formula; space group; theory; result; experimental value
monoclinic Ba7Se2Cl10; C2/m; PBE; "D_calc 3.53 g/cm³; energy relative to the most stable decomposition products 47 meV per atom; E_coh per atom 4.19 eV atom⁻¹"; -
monoclinic NaBa2Sn2As4; C2/m; r2SCAN; "D_calc 4.93 g/cm³; E_coh per atom 3.28 eV atom⁻¹; density of states at the Fermi energy 0.313 per eV per atom"; -
tetragonal HoPt2Si2; I4/mmm; r2SCAN; "D_calc 11.97 g/cm³; energy relative to the most stable decomposition products 68 meV per atom; density of states at the Fermi energy 0.53 per eV per atom"; -
trigonal Rb2SnTeO6; P-31c; r2SCAN+rVV10; "D_calc 5.21 g/cm³; energy relative to the most stable decomposition products -4 meV per atom; E_coh per atom 4.16 eV atom⁻¹"; -
orthorhombic NiMnS2; Pmc21; r2SCAN; "D_calc 3.90 g/cm³; E_coh per atom 4.18 eV atom⁻¹; density of states at the Fermi energy 0.299 per eV per atom"; -
TiAl2; Cmmm; r2SCAN; "D_calc 3.59 g/cm³; energy relative to the most stable decomposition products -16 meV per atom; E_coh per atom 4.42 eV atom⁻¹; density of states at the Fermi energy 0.36 per eV per atom"; TiAl2 (I41/amd): density 3.512 g/cm³ (X-ray density)
LiVMoF6; P42nm; r2SCAN+rVV10; "D_calc 4.35 g/cm³; energy relative to the most stable decomposition products 56 meV per atom; E_coh per atom 4.89 eV atom⁻¹"; -
hexagonal LiMnScS3; P6322; r2SCAN+rVV10; "D_calc 3.22 g/cm³; energy relative to the most stable decomposition products 54 meV per atom; E_coh per atom 4.76 eV atom⁻¹"; -
orthorhombic TlPaF6; Cmme; r2SCAN; "D_calc 6.35 g/cm³; E_coh per atom 5.31 eV atom⁻¹"; -
monoclinic CuFeS2; Cm; r2SCAN; "D_calc 4.22 g/cm³; energy relative to the most stable decomposition products 25 meV per atom; E_coh per atom 4.13 eV atom⁻¹"; CuFeS2 (chalcopyrite, I-42d): density 4.088 g/cm³
Zr(TeO3)2; P21/c; PBE; "D_calc 4.21 g/cm³; energy relative to the most stable decomposition products 12 meV per atom; E_coh per atom 5.11 eV atom⁻¹"; -
orthorhombic FeRh2O4(OH); Imm2; r2SCAN+rVV10; "D_calc 6.33 g/cm³; energy relative to the most stable decomposition products 59 meV per atom; E_coh per atom 4.84 eV atom⁻¹"; -
NiPS; P21; r2SCAN; "D_calc 4.33 g/cm³; energy relative to the most stable decomposition products 31 meV per atom; E_coh per atom 4.09 eV atom⁻¹"; -
Sc4AsP2; R-3m; r2SCAN; "D_calc 3.61 g/cm³; E_coh per atom 5.06 eV atom⁻¹; density of states at the Fermi energy 0.34 per eV per atom"; -
L12 TiNi3; Pm-3m; r2SCAN; "D_calc 8.16 g/cm³; E_coh per atom 5.11 eV atom⁻¹; density of states at the Fermi energy 0.18 per eV per atom"; -
cubic PdSb; P213; r2SCAN; "D_calc 9.52 g/cm³; energy relative to the most stable decomposition products 238 meV per atom; E_coh per atom 3.51 eV atom⁻¹; density of states at the Fermi energy 0.37 per eV per atom"; PdSb (sudburyite, P63/mmc): density 9.37 g/cm³ (directly measured)
tetragonal LaMnSi; P4/nmm; PBE; "D_calc 5.86 g/cm³; energy relative to the most stable decomposition products 18 meV per atom; E_coh per atom 4.72 eV atom⁻¹; density of states at the Fermi energy 0.58 per eV per atom"; -
LuTi5Al3; P-6m2; r2SCAN; "D_calc 5.14 g/cm³; energy relative to the most stable decomposition products 75 meV per atom; E_coh per atom 4.56 eV atom⁻¹; density of states at the Fermi energy 0.82 per eV per atom"; -
monoclinic K2Al2As2O7; Cm; r2SCAN+rVV10; "D_calc 3.06 g/cm³; energy relative to the most stable decomposition products 42 meV per atom; E_coh per atom 5.04 eV atom⁻¹"; -
tetragonal CsNiF4; P4/mmm; r2SCAN+U; "D_calc 4.78 g/cm³; energy relative to the most stable decomposition products 65 meV per atom"; -
orthorhombic NaCdF3; Pnma; r2SCAN; "D_calc 4.60 g/cm³; energy relative to the most stable decomposition products 29 meV per atom; E_coh per atom 3.61 eV atom⁻¹"; -
tetragonal BaRu2P2; I4/mmm; r2SCAN+rVV10; "D_calc 6.79 g/cm³; energy relative to the most stable decomposition products -237 meV per atom; E_coh per atom 5.62 eV atom⁻¹; density of states at the Fermi energy 0.32 per eV per atom"; -
orthorhombic Li5Fe3O8; F222; r2SCAN+U; "D_calc 3.96 g/cm³; energy relative to the most stable decomposition products 21 meV per atom; density of states at the Fermi energy 0.08 per eV per atom"; -
cubic TiFeCoGa; F-43m; r2SCAN; "D_calc 8.09 g/cm³; energy relative to the most stable decomposition products 33 meV per atom; E_coh per atom 4.58 eV atom⁻¹"; -